Calculated properties

At the ωB97M-V/SMD//B3LYP-D4 level, acid hydrolysis of the B-O bond in B(OH)₂-OSi(OH)₃ (a borosilicate glass cluster model) with H₃O⁺ in aqueous solution (1 further explicit water, etchant at 1 mol/L, associative path) (remark: this method missed its lab check; the change with temperature is unreliable; with so few waters the separated reactants lie too high, so the etchant seems too reactive) shows an effective activation Gibbs energy at 80 °C (maximum rise above the lowest preceding minimum, reactants included) of 82.8 kJ mol⁻¹, a decadic logarithm of the Eyring–Polanyi rate per bond in s⁻¹ at 80 °C with etchant at 1 mol dm⁻³ of 0.6, an effective activation Gibbs energy at 160 °C (maximum rise above the lowest preceding minimum, reactants included) of 96.1 kJ mol⁻¹ and a decadic logarithm of the Eyring–Polanyi rate per bond in s⁻¹ at 160 °C with etchant at 1 mol dm⁻³ of 1.4.

According to ωB97M-V/SMD//B3LYP-D4, the aqueous cleavage of the Ge-O bond of Ge(OH)3-OSiH3 (a cluster model of SiGe's oxide) by H2O2 (keeping its O-O bond) (3 further explicit waters, etchant at 1 mol/L, associative path) (remark: this method missed its lab check; the change with temperature is unreliable) has an effective activation Gibbs energy at 80 °C (maximum rise above the lowest preceding minimum, reactants included) of 82.9 kJ mol⁻¹ and a decadic logarithm of the Eyring–Polanyi rate per bond in s⁻¹ at 80 °C with etchant at 1 mol dm⁻³ of 0.6.

According to ωB97M-V/SMD//B3LYP-D4, the aqueous cleavage of the B-N bond of B(OH)2-NHB(NH2)2 (a cluster model of boron nitride) by OH⁻ (3 further explicit waters, etchant at 1 mol/L, associative path) (remark: this method missed its lab check; the change with temperature is unreliable) has an effective activation Gibbs energy at 80 °C (maximum rise above the lowest preceding minimum, reactants included) of 74.3 kJ mol⁻¹ and a decadic logarithm of the Eyring–Polanyi rate per bond in s⁻¹ at 80 °C with etchant at 1 mol dm⁻³ of 1.9.

According to ωB97M-V/SMD//B3LYP-D4, the NH₃-aided reaction of Si(NH₂)₃-NH₂ (SiN cluster model) with liquid water to break the Si-N bond (3 further explicit waters, etchant at 1 mol/L, associative path) (remark: this method missed its lab check; the change with temperature is unreliable; ωB97M-V's Si-N barriers are far below those from measured etch rates) has an effective activation Gibbs energy at 80 °C (maximum rise above the lowest preceding minimum, reactants included) of 83.0 kJ mol⁻¹ and a decadic logarithm of the Eyring–Polanyi rate per bond in s⁻¹ at 80 °C with etchant at 1 mol dm⁻³ of 0.6.

According to ωB97M-V/SMD//B3LYP-D4, the aqueous oxidation of the Si-Si bond of SiF-Si at a corner of a ten-atom cage cut from silicon and capped with H, as on a (111) face (a cluster model of silicon) by peracetic acid (3 further explicit waters, etchant at 1 mol/L, multistep oxidation) (remark: this method missed its lab check; the change with temperature is unreliable) has an effective activation Gibbs energy at 80 °C (maximum rise above the lowest preceding minimum, reactants included) of 96.1 kJ mol⁻¹ and a decadic logarithm of the Eyring–Polanyi rate per bond in s⁻¹ at 80 °C with etchant at 1 mol dm⁻³ of -1.4.

At the ωB97M-V/SMD//B3LYP-D4 level, H₂O₂-mediated Nb–O bond scission in the Nb₂O₅ model cluster NbO(OH)₂-ONbO(OH)₂ in water without cleavage of the etchant's O–O bond (3 further explicit waters, etchant at 1 mol/L, a path on which the metal first binds the new group) (remark: this method missed its lab check; the change with temperature is unreliable; the metal has fewer neighbors than in many solids, so may react far more easily than its film; the metal may hold too few waters; ωB97M-V's barriers on metals are below measured ones; forms with a further bridge, which can be much lower, were left out) shows an effective activation Gibbs energy at 80 °C (maximum rise above the lowest preceding minimum, reactants included) of 15.8 kJ mol⁻¹ and a decadic logarithm of the Eyring–Polanyi rate per bond in s⁻¹ at 80 °C with etchant at 1 mol dm⁻³ of 10.5.

According to ωB97M-V/SMD//B3LYP-D4, the aqueous cleavage of the Ge-Si bond of Ge(OSiH3)2(SiH3)-SiH3 (a cluster model of SiGe under its native oxide) by F⁻ (3 further explicit waters, etchant at 1 mol/L, associative path) (remark: this method missed its lab check; the change with temperature is unreliable; B3LYP-D4 and ωB97M-V disagree, so the saddle may be misplaced; ωB97M-V's barriers for Ge and SiGe are far above those from measured etch rates) has an effective activation Gibbs energy at 80 °C (maximum rise above the lowest preceding minimum, reactants included) of 140.6 kJ mol⁻¹ and a decadic logarithm of the Eyring–Polanyi rate per bond in s⁻¹ at 80 °C with etchant at 1 mol dm⁻³ of -7.9.

According to ωB97M-V/SMD//B3LYP-D4, the Si-Si bond-breaking attack of OH⁻(aq) on the SiH₂F-SiH₃ cluster model of silicon (3 further explicit waters, etchant at 1 mol/L, associative path) (remark: this method missed its lab check; the change with temperature is unreliable; rough, as its top isn't a saddle) has an effective activation Gibbs energy at 80 °C (maximum rise above the lowest preceding minimum, reactants included) of 45.0 kJ mol⁻¹ and a decadic logarithm of the Eyring–Polanyi rate per bond in s⁻¹ at 80 °C with etchant at 1 mol dm⁻³ of 6.2.